Within DFT (r2SCAN), O4RuTa in No. 13 is found to have a V/N of 11.1 Å³ per atom.

Within LDA (VWN), Au6BiPb in No. 25 is found to have an electronic DOS in a window of about ±0.2 eV centered on the Fermi energy of 0.314 states/eV per atom.

Ag5Pd4 in No. 12 ((001) in-plane biaxial strain of +0.75%) was studied in DFT (PBEsol), where its calculated band gap equals 0.00 eV.

Within TM, MgHg5S2Te4 in P3m1 (+1.2% biaxial strain in the (0001) plane) is found to have a V/N of 31.7 Å³ per atom.

C5MoVZr3 in No. 8 was studied in DFT (r2SCAN), where its electronic DOS in a window of about ±0.2 eV centered on the Fermi energy equals 0.328 states/eV per atom.

Within DFT (PBEsol), Cu2O2S2Sr2Zn in No. 139 is found to have an enthalpy of formation of -1.52 eV per atom.

Ga6IrTeSe in P-6 was studied in DFT (PBEsol), where its calculated band gap equals 0.00 eV.

Within DFT (PBEsol), YCo2Ge2 in I4/mmm is found to have a V/N of 15.2 Å³ per atom.

cesium hexafluororhenate(IV) in No. 164 (+1.5% (0001) biaxial strain, out-of-plane dimension fixed) was studied in DFT (r2SCAN), where its net magnetic moment μ equals 0.33 Bohr magnetons per atom.

Within MACE-MPA-0 (machine-learned potential), MgLa2CoAg in P4/mmm is found to have a C44 of 14.01 GPa, a polycrystalline Poisson's ratio ν (Hill average) of 0.324, a longitudinal wave velocity of the polycrystalline aggregate of 3.216 km s⁻¹, a transverse elastic wave velocity in the polycrystal of 1.642 km s⁻¹ and a Debye temperature ΘD from the average sound velocity of 181.7 K.

Within DFT (PBEsol), AgSbSe in No. 62 is found to have a lowest optical phonon frequency at Γ (imaginary shown as negative) of 16.52 cm^-1.

As6BIn5 in No. 6 ((001) in-plane biaxial strain of +2%) was studied in DFT (PBEsol), where its V/N equals 26.0 Å³ per atom.

Within DFT (r2SCAN), O7SW4 in No. 146 is found to have a V/N of 11.0 Å³ per atom.

D0a NbPt3 ((001) in-plane biaxial strain of +1%) was studied in vdW-DF2, where its electronic DOS in a window of about ±0.2 eV centered on the Fermi energy equals 0.593 states/eV per atom.

Hf2CS MAX phase in P63/mmc (-1% biaxial strain in the (0001) plane) was studied in DFT (r2SCAN), where its ε⊥ (normal to the (0001) plane) equals 0.645 %.

LiNbO3-type MnO3Ti ((0001) in-plane biaxial strain of -2.4%) was studied in DFT (PBEsol), where its net magnetic moment μ equals 0.00 Bohr magnetons per atom.

Within N12, GeO6PbSe in No. 149 ([0001] axis strained uniaxially by +1.5%) is found to have a V/N of 12.8 Å³ per atom.

TiRhCoCu in F-43m was studied in DFT (r2SCAN), where its density equals 8.800 g/cm^3, its mean nearest-neighbour (NN) spacing equals 2.558 Å, its a equals 5.908 Å and its mean distance d_avg of the 8 nearest atoms from the Ti site equals 2.558 Å.

Within DFT (r2SCAN), YIrAl in P-62m (on the lattice of UIrAl) is found to have a calculated band gap of 0.00 eV.

CdLi2S2Se2Si in No. 5 was studied in DFT (LDA), where its enthalpy of formation equals -0.99 eV per atom.

Within DFT (r2SCAN), La4LiPd3 in No. 25 is found to have an enthalpy of formation of -0.59 eV per atom.

ordered Cd0.5Hg0.5S0.25Te0.75 in No. 156 was studied in Stillinger-Weber (force field), where its G_Hill equals 19.05 GPa, its E_VRH equals 50.39 GPa, its C11 equals 75.13 GPa, its C12 equals 36.60 GPa, its C13 equals 31.34 GPa and its C33 equals 77.01 GPa.

Al2O2ScY5 in No. 38 was studied in HISS, where its calculated band gap equals 0.00 eV.

Within DD-r2SCANH, C18H12N4 in P-1 is found to have a calculated minimum vertical band gap of 3.246 eV.